With r2SCAN+rVV10, we obtain for orthorhombic Nb5Cr (Cmmm, orthorhombic) a density of states within about 0.2 eV of the Fermi energy of 1.220 states/eV per atom.
Calculations on the tetragonal MgSc5Zn4(110) surface (P4/mmm, tetragonal) (9.3 Å thick) with DFT-r2SCAN yield a density of states within about 0.2 eV of the Fermi energy of 1.142 states/eV per atom.
Calculations on a (10-11) film of CoPt4 (about 7 Å thick ({733} on the underlying cubic axes), with Ir for the outermost Pt) with DFT-PBEsol yield a density of states within about 0.2 eV of the Fermi energy of 1.500 states/eV per atom, a spin polarization near the Fermi level of -11.12 % and a maximum local spin moment of 1.968 Bohr magnetons.
With DFT-PBEsol, we obtain for the hexagonal Sc3Zr(11-20) surface (P-6m2, hexagonal) (4.9 Å thick) a density of states within about 0.2 eV of the Fermi energy of 1.582 states/eV per atom.
Calculations on the (100) surface of La4Pd2Ag5 (P2/m) (7.4 Å film) with DFT-r2SCAN yield a density of states within about 0.2 eV of the Fermi energy of 0.680 states/eV per atom.
Calculations on the cubic CoCuAl2(110) surface (Fm-3m, cubic) (8.2 Å thick) with DFT (LDA) yield a density of states within about 0.2 eV of the Fermi energy of 0.560 states/eV per atom.
Calculations on the L12 VIr3(311) surface (3.4 Å thick) with DFT-r2SCAN yield a density of states within about 0.2 eV of the Fermi energy of 1.316 states/eV per atom.
With r2SCAN+SOC, we obtain for the tetragonal Pt2Ag3(001) surface (I4/mmm, tetragonal) (10.3 Å thick) a density of states within about 0.2 eV of the Fermi energy of 0.542 states/eV per atom.
Calculations on the tetragonal CaAg3In(100) surface (I4mm, tetragonal) (4.1 Å thick) with HISS+SOC (remark: doubtful) yield a density of states within about 0.2 eV of the Fermi energy of 0.401 states/eV per atom.
With DFT-PBEsol, we obtain for the tetragonal Ta2MoMn(110) surface (P4/mmm, tetragonal) (11.0 Å thick) a density of states within about 0.2 eV of the Fermi energy of 0.907 states/eV per atom.
With optB88-vdW, we obtain for the tetragonal V3Rh2Pt(110) surface (P4/mmm, tetragonal) (7.6 Å thick) a density of states within about 0.2 eV of the Fermi energy of 1.294 states/eV per atom.
Calculations on the hexagonal MgYRh(10-10) surface (P-62m, hexagonal) (18.8 Å thick) with DFT-PBEsol yield a density of states within about 0.2 eV of the Fermi energy of 0.513 states/eV per atom.
Calculations on the tetragonal LaRu2P2(101) surface (I4/mmm, tetragonal) (7.5 Å thick) with vdW-DF-cx yield a density of states within about 0.2 eV of the Fermi energy of 0.794 states/eV per atom.
Calculations on the (11-20) surface of ZrCo2P2 (P-3m1) (3.6 Å film) with MS-PBEl yield a density of states within about 0.2 eV of the Fermi energy of 1.097 states/eV per atom.
With DFT (LDA), we obtain for the orthorhombic Au6Ag5Cu(001) surface (Immm, orthorhombic) (6.1 Å thick) (remark: doubtful) a density of states within about 0.2 eV of the Fermi energy of 0.347 states/eV per atom.
With DFT-r2SCAN, we obtain for D0a TiCu3 a density of states within about 0.2 eV of the Fermi energy of 0.618 states/eV per atom.